Calculated properties

At the HISS level, monoclinic InGaAl2B2Sb6 (Cm) shows a formation energy referenced to the P3m1 phases of InAlBSb$_3$ and GaAlBSb$_3$ of 4.630 meV/atom.